Simulation summary

At the DFT-r2SCAN level, CSi11 (space group P-4m2, tetragonal) (remark: without LO-TO splitting) shows an ω_max(Γ) of 573 cm-1.

At the PET-OMat-S (machine-learned potential) level, NbPtNi4 (space group F-43m) shows a ΔEf of -0.34 eV per atom.